[rev-vdW-DF2] reaction Rh(EtCp)(cod)* → Rh(cyclo[C(CHCH3)CHCHCHCH])(cod)* + H* on Rh(211) precovered with 7.9 O per nm², 1.78 nm² cell, cod: 1,5-cyclooctadiene (remark: this method missed its lab check on clean surfaces' barriers; the barrier may be too high, as the path starts above the reactants' lowest state; the surface itself rearranges; the layer rearranges into a higher form than its reference, and a lower one may exist; it binds differently on the clean surface): coverage-induced shift of the transition-state energy from its clean-surface value, both relative to the gas phase = 2.63 eV
[optB88-vdW//rev-vdW-DF2] CH3CH2OH* → CH3CHOH* + H* step on ruthenium(0001) carrying 3.1 preadsorbed N,N'-dimethylacetamidinate (Me-amd) ligands per nm², 1.59 nm² cell, Me-amd: N,N'-dimethylacetamidinate (remark: the same calculation in rev-vdW-DF2 missed its lab check on clean surfaces' barriers; it binds differently on the clean surface; the clean surface's cell may differ in width): coverage-induced shift of the transition-state energy from its clean-surface value, both relative to the gas phase = 0.77 eV
[r2SCAN+rVV10//rev-vdW-DF2] H transfer to the surface (SiH2Cl2* → SiHCl2* + H*) on the Si-terminated (112) slab of tetragonal WSi2 with a preadsorbed Br layer of 6.4 atoms nm⁻², 1.24 nm² cell (remark: the same calculation in rev-vdW-DF2 missed its lab check on clean surfaces' barriers; the layer has a lower arrangement that the search missed; the barrier may be too high, as the path starts above the reactants' lowest state; the surface itself rearranges; the layer rearranges into a higher form than its reference, and a lower one may exist; it binds differently on the clean surface): coverage-induced shift of the transition-state energy from its clean-surface value, both relative to the gas phase = 1.51 eV
[RPBE//rev-vdW-DF2] MoBr4* → MoBr3* + Br* on Mo(110) precovered with 10.7 NH/nm², 1.12 nm² cell (remark: the clean surface's value is doubtful): coverage-induced shift of the transition-state energy from its clean-surface value, both relative to the gas phase = 3.37 eV
[optB88-vdW//rev-vdW-DF2] reaction Si2Cl6* → 2 SiCl3* on Co/Si-terminated CoSi(100) precovered with 6.8 Cl per nm², 1.17 nm² cell (remark: the same calculation in rev-vdW-DF2 missed its lab check on clean surfaces' barriers; the layer rearranges into a higher form than its reference, and a lower one may exist; only an estimate, as no saddle converged; it binds differently on the clean surface): coverage-induced shift of the transition-state energy from its clean-surface value, both relative to the gas phase = 4.57 eV
[RPBE//rev-vdW-DF2] reaction Co(EtCp)2* → Co(EtCp)* + (EtCp)* on Si-terminated CoSi2(111) precovered with 16.1 Si per nm², 1.49 nm² cell (remark: DFT didn't follow the whole path; it binds differently on the clean surface; the clean surface's value is doubtful): coverage-induced shift of the transition-state energy from its clean-surface value, both relative to the gas phase = -0.16 eV
[rev-vdW-DF2] reaction Ni(CH2CHCH2)(Cp)* → Ni(cyclo[CCHCHCHCH])(CH2CHCH2)* + H* on Ni/Si-terminated NiSi(111) precovered with 1.9 (Cp) per nm², 1.54 nm² cell (remark: this method missed its lab check on clean surfaces' barriers; the clean surface's cell may differ in width; it binds differently on the clean surface): coverage-induced shift of the transition-state energy from its clean-surface value, both relative to the gas phase = 0.18 eV
[optB88-vdW//rev-vdW-DF2] the reaction N2O* → N2* + O* on Ir(111) precovered with 1.9 hfac per nm², 1.61 nm² cell, hfac: hexafluoroacetylacetonate (remark: the same calculation in rev-vdW-DF2 missed its lab check on clean surfaces' barriers; the clean surface's cell may differ in width; the top lies below the separated reactants or products): coverage-induced shift of the transition-state energy from its clean-surface value, both relative to the gas phase = 0.09 eV